Simulation summary

- N vacancy complexed with added fluorine near the interface of a Si3N4 film with its Si(001) substrate, 2.1 Å into the amorphous Si3N4 from interface 1: HSE06 hybrid DFT (remark: one site in one model; includes a wider rearrangement of the stack; not checked against measurements) binding energy of F relative to a free F atom (positive if bound), charge state -1 before and after binding 6.45 eV
- N on O's site with added F near the interface of amorphous SiO2 on amorphous InGaZnO4 (model 2), 3.5 Å into the amorphous InGaZnO4 from interface 1: r2SCAN meta-GGA (remark: one site in one model; includes a wider rearrangement of the stack; an unsure charge correction; not checked against measurements) binding energy of F relative to a free F atom (positive if bound), charge state +5 before and after binding 1.48 eV, binding energy of F relative to a free F atom (positive if bound), charge state +4 before and after binding 4.49 eV, binding energy of F relative to a free F atom (positive if bound), charge state +3 before and after binding 4.70 eV, binding energy of F relative to a free F atom (positive if bound), Fermi level at the VBM of amorphous InGaZnO4 2.86 eV, energy released on binding a free F atom, with the Fermi level at mid-gap of amorphous InGaZnO4 3.61 eV